## tetragonal Sc$_3$Co$_2$Zn (#123), (101) surface plane, 5.9 Å thick
r2SCAN meta-GGA results
net moment: 0.17 μB/atom

## Ti$_3$In$_2$, slab cut parallel to the (10-11) plane, slab thickness ca. 8 Å, Miller indices {411} in the underlying cubic lattice, Al substitution at the outermost In positions
DFT (PBEsol) results
net moment: 0.43 μB/atom